DFT-HSE06 gives the Ge_P defect in triclinic silver phosphide AgP15 in #2 (atomic position 2i: 0.37, 0.55, 0.63) a (+/0) donor level above the valence band of 0.04 eV, a donor ionization energy (+/0) of 1.61 eV, an acceptor ionization energy (0/−) of 0.63 eV and a (0/−) acceptor level below the conduction band of 1.02 eV.
r2SCAN+rVV10 with HSE06 band edges predicts that Cl on Se's site in CuP2Se in Pbca (in the growth that favours it most) (remark: further charges may be stable) has a defect formation energy at the valence band maximum (q = -1) of 1.51 eV.
DFT-r2SCAN predicts that diffusion of gallium-site lanthanum via gallium vacancies in zincblende GaP (triply negative) (remark: The r2SCAN search in 216 sites also met a path whose top is at only about 2.2 eV) has a ΔEm for 3D migration of 2.84 eV.
DFT-HSE06 predicts that Sb on In's site in InGa2Sb3 in Cc (remark: further charges may be stable) has a (2+/+) double donor level above the valence band of 0.38 eV and a (2+/+) double donor level below the conduction band of 0.26 eV.